DFT results

- B$_2$NbV (space group Amm2): MS-PBEl density of states within about 0.4 eV of the Fermi level 0.284 states/eV per atom
- Pt$_3$S$_3$Se$_2$Te (space group Cm), biaxial ε$_∥$ = -1.6%, (001) plane: PET-OMat-S (machine-learned potential) (remark: doubtful: it relaxed to a cell whose proportions differ from the given one's by over 8%) volume 21.9 Å³/atom
- Hf2NbMo3 (space group R-3m), +2% biaxial strain in the (0001) plane: HSE06 computed band gap 0.00 eV
- C$_3$N$_2$Ti$_6$ (space group C2/m), biaxial ε$_∥$ = -1%, (010) plane: r2SCAN volume 10.7 Å³/atom
- Cd$_4$S$_4$SeZn (space group P1), uniaxially strained by -0.5% along [010]: r2SCAN energy relative to the unstrained cell 0.137 meV/atom, uniaxial stress, positive in tension -0.270 GPa
- BaFeNiP$_2$ (space group F222): PBEsol transverse speed of sound in a polycrystal 2.933 km/s, elastic Debye temperature 373.3 K
- scandium niobate (space group Cmmm), uniaxially strained by +1.6% along [100]: LDA volume 11.6 Å³/atom
- Ba2PrRuO6 (space group P4/mmm): PBEsol net magnetic moment 0.27 μB/atom
- Al$_8$Fe$_9$In$_4$ (space group P1): r2SCAN net magnetic moment 0.91 μB/atom
- AlPt$_2$Ti (space group P4/mmm), biaxial ε$_∥$ = -1%, (001) plane: PET-MAD-S 1.6 (machine-learned potential) volume 14.7 Å³/atom
- Ga$_2$MgS$_2$Se$_2$ (space group C2): HSE06 volume 23.8 Å³/atom
- As$_4$BaCaCu$_8$ (space group C2/m): MACE-MPA-0 (machine-learned potential) shear modulus (Hill average) 14.15 GPa, Young's modulus (Hill average) 38.94 GPa, Poisson's ratio (Hill average) 0.376, longitudinal speed of sound in a polycrystal 3.325 km/s, transverse speed of sound in a polycrystal 1.481 km/s, elastic Debye temperature 189.4 K
- S$_4$Se$_2$TiV$_2$ (space group P3m1): rMS-RPBEl (remark: doubtful: it includes the strain energy of another functional's geometry) formation energy -0.79 eV/atom
- La3Ni2Sn7 (space group Cmmm): SevenNet-0 (machine-learned potential) volume 25.1 Å³/atom
- Cu$_2$HgPbS$_3$Se (space group P1), ordering with P1 symmetry, 50% of pairs unlike: r2SCAN volume 23.0 Å³/atom
- NiPtBi3 (space group P21/m), +1.5% uniaxial strain along [001]: HSE06 computed band gap 0.00 eV
- ScVFe2C (space group P4/mmm): PET-OMat-S (machine-learned potential) bulk modulus 147 GPa
- Cu$_3$Pd$_3$Sn$_2$ (space group Pmmm): r2SCAN formation energy -0.26 eV/atom
- Fe$_2$V$_3$ (space group P4/mmm): PET-OMat-S (machine-learned potential) lowest optical phonon at the zone centre (negative if imaginary) 70.89 cm⁻¹
- BaClSbSr (space group R3m): SevenNet-0 (machine-learned potential) bulk modulus 38 GPa
- Ag$_2$Bi$_2$O$_4$Se$_2$Zr (space group I4/mmm): r2SCAN+D3(BJ) mean electron effective mass 0.25 m_e
- C$_8$H$_6$S$_2$ (space group P2$_1$/c), uniaxially strained by +0.75% along [001]: r2SCAN+D3(BJ) (remark: doubtful) mean electron effective mass 2.84 m_e
- C18H12N2O2 (space group C2): r2SCAN+D3(BJ) volume 9.8 Å³/atom
- Ni$_2$Pt$_5$ (space group I4/mmm), uniaxially strained by +1% along [110]: MACE-MPA-0 (machine-learned potential) volume 14.5 Å³/atom
- Ti4WCu3 (space group P4/mmm): MS1 net magnetic moment 0.30 μB/atom
- BaCaSbH (space group P63mc): HSE06 volume 32.8 Å³/atom
- GeInS$_3$ (space group C2/m): rev-vdW-DF2 mean electron effective mass 0.30 m_e
- Ba$_3$Cl$_2$O$_5$Tb$_2$ (space group I4/mmm): HSEsol computed band gap 3.31 eV
- GaGeMn (space group P4/nmm): WC computed band gap 0.00 eV
- Ge$_4$S$_2$SeTe (space group P4/mmm): r2SCAN lattice constant a 3.978 Å, lattice constant c 11.22 Å, density 5.250 g/cm³, mean distance to the nearest neighbour 2.760 Å
- MgO$_6$Sc$_2$Si (space group P-6m2): r2SCAN hole mass (harmonic mean over directions) 2.048 m_e
- Ge13Sn3 (space group R3m): WC computed band gap 0.00 eV